DFT results

* Ba$_2$AuCu intermetallic (Amm2), on the lattice of Ca2AuCu: HSE06 DOS within ~0.2 eV of E$_F$ 0.669 states/eV per atom, mean Fermi velocity ⟨v$_F$⟩ 4.597 10⁵ m/s
* Mg$_6$RhIn$_2$ intermetallic (P-62m): MS1 DOS within ~0.2 eV of E$_F$ 0.326 states/eV per atom
* ZrTi$_2$Ag intermetallic (P4/mmm): HSE06 DOS within ~0.2 eV of E$_F$ 0.734 states/eV per atom, mean Fermi velocity ⟨v$_F$⟩ 2.683 10⁵ m/s
* BaPdSiGe2 (I4mm): TASK DOS within ~0.2 eV of E$_F$ 0.357 states/eV per atom
* TiV$_4$W intermetallic (F-43m): r2SCAN+SOC DOS within ~0.2 eV of E$_F$ 1.491 states/eV per atom
* TiRuAl$_2$ intermetallic (Fm-3m): N12 DOS within ~0.2 eV of E$_F$ 1.161 states/eV per atom, mean Fermi velocity ⟨v$_F$⟩ 2.291 10⁵ m/s, spin polarization near the Fermi level 51.93 %, largest atomic spin magnetic moment 0.356 Bohr magnetons
* SnSTe (P6$_3$mc), -1% uniaxial strain along [1-100]: rVV10 DOS within ~0.2 eV of E$_F$ 0.402 states/eV per atom, elastic strain energy -0.006 meV per atom, uniaxial stress σ (positive in tension) -0.132 GPa
* SrYAl$_4$ intermetallic (F-43m), -0.5% biaxial strain in the (110) plane: r2SCAN DOS within ~0.2 eV of E$_F$ 0.540 states/eV per atom, elastic strain energy 0.474 meV per atom, mean in-plane normal stress in the tension-positive convention -0.749 GPa
* Zr$_2$CuAl intermetallic (Pmmm): LDA DOS within ~0.2 eV of E$_F$ 0.764 states/eV per atom, mean Fermi velocity ⟨v$_F$⟩ 4.294 10⁵ m/s
* titanium oxide (Ti$_3$O) (Cmmm): WC DOS within ~0.2 eV of E$_F$ 0.524 states/eV per atom, mean Fermi velocity ⟨v$_F$⟩ 3.098 10⁵ m/s
* Zr$_5$Co intermetallic (P4/mmm), +4.5% shear strain between [100] and [001]: HSE06 DOS within ~0.2 eV of E$_F$ 0.782 states/eV per atom, elastic strain energy 6.589 meV per atom, stress in shear 2.332 GPa
* Ni$_3$ZnAl$_2$ intermetallic (P4/mmm): LDA DOS within ~0.2 eV of E$_F$ 0.448 states/eV per atom
* 1T-vanadium ditelluride, -3% biaxial strain in the (0001) plane: HSE06+D3(BJ) DOS within ~0.2 eV of E$_F$ 0.361 states/eV per atom, spin polarization near the Fermi level 44.26 %, largest atomic spin magnetic moment 1.839 Bohr magnetons, elastic strain energy 12.12 meV per atom, mean in-plane normal stress in the tension-positive convention -2.914 GPa
* HfTaAlC (P-6m2): PBEsol DOS within ~0.2 eV of E$_F$ 0.329 states/eV per atom, shear modulus (VRH average) 120.2 GPa, E$_{VRH}$ 293.9 GPa, elastic stiffness c11 336.6 GPa, elastic stiffness c12 95.12 GPa, elastic stiffness c13 108.3 GPa
* Pt$_2$CuZn intermetallic (P4/mmm): LDA DOS within ~0.2 eV of E$_F$ 0.480 states/eV per atom, mean Fermi velocity ⟨v$_F$⟩ 5.565 10⁵ m/s
* La$_2$Zn$_3$ intermetallic (P-3m1): PBEsol DOS within ~0.2 eV of E$_F$ 0.670 states/eV per atom, shear modulus (VRH average) 30.66 GPa, E$_{VRH}$ 73.86 GPa, elastic stiffness c11 89.67 GPa, elastic stiffness c12 28.56 GPa, elastic stiffness c13 22.80 GPa
* Hf3NbC4 (Pm-3m): MS-PBEl DOS within ~0.2 eV of E$_F$ 0.189 states/eV per atom
* Ti$_2$MoPt intermetallic (Fm-3m): HSE06 DOS within ~0.2 eV of E$_F$ 0.198 states/eV per atom, mean Fermi velocity ⟨v$_F$⟩ 4.167 10⁵ m/s
* Ba$_4$Ag intermetallic (Pm-3m): LDA DOS within ~0.2 eV of E$_F$ 1.068 states/eV per atom
* Cu$_3$Sn intermetallic (P6$_3$/mmc), +1.5% biaxial strain in the (11-20) plane: LDA+SOC (remark: doubtful) DOS within ~0.2 eV of E$_F$ 0.283 states/eV per atom
* TiNb$_3$ intermetallic (P4/mmm): HSE06 DOS within ~0.2 eV of E$_F$ 1.272 states/eV per atom, mean Fermi velocity ⟨v$_F$⟩ 5.149 10⁵ m/s
* BaCaLi2Zn2 (P-3m1): PBEsol DOS within ~0.2 eV of E$_F$ 0.809 states/eV per atom, shear modulus (VRH average) 8.56 GPa, E$_{VRH}$ 22.66 GPa, elastic stiffness c11 39.80 GPa, elastic stiffness c12 22.13 GPa, elastic stiffness c13 12.84 GPa
* Al4N3As (Pmm2), on the lattice of Ga4N3As: r2SCAN+SOC DOS within ~0.2 eV of E$_F$ 0.086 states/eV per atom
* titanium tungsten silicide (Ti$_3$W$_3$Si$_4$) (Amm2): optB86b-vdW DOS within ~0.2 eV of E$_F$ 0.657 states/eV per atom
* Rh$_2$PdZn$_3$ intermetallic (P4/mmm), +0.5% biaxial strain in the (100) plane: r2SCAN DOS within ~0.2 eV of E$_F$ 0.368 states/eV per atom, elastic strain energy 0.434 meV per atom, mean in-plane normal stress in the tension-positive convention 1.043 GPa
* TaMoSe$_2$Te$_2$ (P3m1): r2SCAN+rVV10 DOS within ~0.2 eV of E$_F$ 0.469 states/eV per atom
* NbRu$_2$ intermetallic (P6$_3$/mmc): r2SCAN-L DOS within ~0.2 eV of E$_F$ 1.069 states/eV per atom
* CoCu5 (Cmmm): AM05 DOS within ~0.2 eV of E$_F$ 0.882 states/eV per atom, spin polarization near the Fermi level -65.72 %, largest atomic spin magnetic moment 1.298 Bohr magnetons
* lanthanum gold zinc germanide (LaAuZn$_2$Ge) (Imm2): HSE06 DOS within ~0.2 eV of E$_F$ 0.298 states/eV per atom
* PbSn (R-3m), -2% uniaxial strain along [1-100]: SOGGA DOS within ~0.2 eV of E$_F$ 0.192 states/eV per atom
* HfTaSe$_2$Te$_2$ (P-3m1): optB88-vdW DOS within ~0.2 eV of E$_F$ 0.482 states/eV per atom
* SrCo$_2$In$_2$ intermetallic (I4/mmm), on the lattice of SrIr2In2: PBEsol DOS within ~0.2 eV of E$_F$ 1.363 states/eV per atom, spin polarization near the Fermi level -55.84 %, largest atomic spin magnetic moment 1.109 Bohr magnetons